First-principles data

An ordered monolayer of the phosphonic acid C8H19O3P (R-PO(OH)2 → RPO3H* + ½ H2, R = octyl) on clean Cu(111) was studied in rev-vdW-DF2 (remark: not checked against measurements; a small difference, which magnifies errors), where its reaction energy per added molecule (on going from 3.64 to 4.55 per nm², negative if favourable) equals -2.1 eV and its reaction energy per added molecule (on going from 4.55 to 5.21 per nm², negative if favourable) equals -1.4 eV.
NH adsorbed on β-Si3N4(0001) with 6.0 NH2 and 6.0 NH per nm² (coverage 0.67 per nm², reacted: N2H3 (with NH2 from the surface, on Si)) was studied in rev-vdW-DF2//r2SCAN+rVV10 (remark: not checked against measurements; other products may be lower), where its reactive adsorption energy from the gas (negative if exothermic) equals -2.78 eV.
An O vacancy (charge +1; the missing O was bonded to 3 Ga; nearest metals Ga at 1.6 Å, Ga at 1.9 Å, Ga at 2.7 Å, Zn at 3.2 Å and Zn at 3.2 Å) in amorphous GaZnO_x (Ga/Zn = 1/1) was studied in r²SCAN (remark: not checked against measurements; a learned potential made the glass; this form is never the stable one in HSE06), where its standard deviation of the whole ESR pattern from In, Ga and H hyperfine splittings equals 47.2 mT, its standard deviation of the whole ESR pattern from In, Ga and H hyperfine splittings (without the nucleus that adds most) equals 27.8 mT and its participation ratio of the spin (as a share of a cell of about 160 atoms) equals 0.048.
An O atom (bonded to 3 In at 2.09 to 2.15 Å) in amorphous InGaO_x (In/Ga = 3/1) (quenched structure 1, no defects) was studied in HSE06 on r2SCAN geometries (remark: such values missed their lab check; a learned potential made the glass), where its quadrupole coupling C_Q of ¹⁷O equals 5.65 MHz.
the gas-phase dissociation HfCp2F2⁻ → HfCp2F⁻ + F was studied in ωB97M-V//ωB97X-D3(BJ) (remark: not checked against measurements; more diffuse functions might bind the anion more; the ion is at best metastable; a dipole-bound anion wouldn't show in this basis), where its dissociation energy at 0 K equals 5.90 eV.
Within r2SCAN-D4//ωB97X-D3(BJ), the gas-phase reaction e + SiH₂I → SiH₂ + I⁺ + 2e (remark: not checked against measurements) is found to have a thermochemical threshold energy at 0 K of 13.03 eV.
the elementary step N₂O* + * → N₂* + O* on Ru(0001) was studied in r2SCAN+rVV10//rev-vdW-DF2 (remark: not checked against measurements), where its reaction energy (each species adsorbed separately) equals -2.99 eV.
[Zn(C₄H₅NO₄)(H₂O)₃]⁰(aq) (octahedral, singlet, ligand bound by 1 amine N and 2 carboxyl O; ligand, in any protonation state: iminodiacetate) was studied in B3LYP-D4/C-PCM with no outer waters, where its highest harmonic wavenumber equals 3829 cm-1.
Within r2SCAN+rVV10, a ferroelectric Pca2_1 Hf₀.₅Zr₀.₅O₂(001) film sandwiched between W(110) electrodes under short-circuit conditions (10 cation planes thick, ordered alloy, bcc W strained to fit the film, abrupt single-domain model, polarization counted from cubic fluorite, planes counted from the interface that the polarization points away from) (remark: not checked against measurements) is found to have a density of states at the Fermi level in cation plane 7 of 5.3e-05 per eV per cation, a density of states at the Fermi level in cation plane 8 of 0.00064 per eV per cation, a density of states at the Fermi level in cation plane 9 of 0.0087 per eV per cation and a density of states at the Fermi level in cation plane 10 of 0.22 per eV per cation.
Within CCSD(T)//ωB97X-D3(BJ), the gas-phase dissociative electron attachment e⁻ + c-C6H12 → C6H11 (SMILES [CH]1CCCCC1) + H⁻ (parent molecule: cyclohexane) (remark: not checked against measurements) is found to have a thermochemical threshold energy at 0 K of 3.47 eV.
Within CCSD(T)//PBE0-D3(BJ), the gas-phase reaction Ge(tBu)Cl3 → GeCl3 + tBu is found to have a bond dissociation enthalpy at 298 K of 321.2 kJ/mol.
A Zn atom (bonded to 4 O; 2.33 Å from the defect) at interstitial H (charge -1; as H on metal; nearest metals Zn at 1.6 Å, In at 2.0 Å, Zn at 2.3 Å, Zn at 2.8 Å and In at 3.3 Å) in amorphous InZnO_x (In/Zn = 1/2) was studied in HSE06 on r2SCAN geometries (remark: such values missed their lab check; a learned potential made the glass; usually not the lowest form at this charge), where its quadrupole coupling C_Q of ⁶⁷Zn equals -16.5 MHz.